Calculated properties

- Cr2Ru4BeSn in No. 123: PBEsol energy of mixing from CrRu2Sn and CrRu2Be in the Fm-3m structure 66.71 meV/atom